Calculated properties

1. RbMnVCl6 in P312, (11-20) surface, 9.5 Å film: r²SCAN (remark: doubtful: the cells may differ in a second way, such as a distortion that only some of them made, so their differences needn't come from the stated change) E_vac − E_VBM 6.27 eV
2. Nb2CrRu in P4/mmm, (110) surface, 4.4 Å film: GGA-PBEsol work function 4.43 eV
3. (100) LaYBC2 surface in #107, 9.4 Å film: HSE12 (remark: doubtful: the cell's symmetry or starting geometry may have kept it from a lower structure) work function 3.80 eV
4. Cd5SeTe4 in #119: Stillinger-Weber (force field) bulk modulus 45 GPa
5. Mo3ReS6Se2 in #25, neutral V_S center (next to 2 Mo and 1 Re), 24-atom cell: GFN1-xTB (tight binding) (remark: doubtful: it relaxed to a cell whose proportions differ from the given one's by over 8%) DOS within ~0.4 eV of EF 0.237 states/eV per atom
6. (110) HfZrCSi surface in #123, 5.0 Å film: r2SCAN+SOC (remark: doubtful) work function 4.81 eV
7. V9Te7Se in #1: HSE (remark: doubtful: it includes the strain energy of another functional's geometry) formation energy referenced to the P1 phases of V9Se8 and V9Te8 1.407 meV atom⁻¹
8. wurtzite-stannite Cu2HgSiS4, Ge_Hg center, 1 in 4: r²SCAN substitution energy 0.64 eV